With transition-state theory on r²SCAN+rVV10 (no better than guessing on published processes), we obtain for the initial uptake of tetrakis(dimethylamido)hafnium after the inhibitor acetylacetone (enol) (100 Pa; a layer with a one-molecule gap in each cell wherever it stays) on bare W(110) versus amorphous HfO2 with 6.7 OH per nm² (precursor at 10 Pa) (remark: this method missed its lab check on sticking probabilities; first steps on ideal surfaces, not a film's selectivity; one patch of a glass that a learned potential made; the limits are for a further step that takes 1 s or no time; this approach missed its lab check on selectivity; uptake on HfO2 is rough; uptake on W(110) is rough) a lower bound on log10 of the ratio of uptake rates, W(110) to HfO₂, at 150 °C of 3.9, a lower bound on log10 of the ratio of uptake rates, W(110) to HfO₂, at 250 °C of 3.1, a lower bound on log10 of the ratio of uptake rates, W(110) to HfO₂, at 350 °C of 2.5, an upper bound on log10 of the uptake-rate ratio, W(110) to HfO₂, at 150 °C of 14.6, an upper bound on log10 of the uptake-rate ratio, W(110) to HfO₂, at 250 °C of 12.5 and an upper bound on log10 of the uptake-rate ratio, W(110) to HfO₂, at 350 °C of 10.4.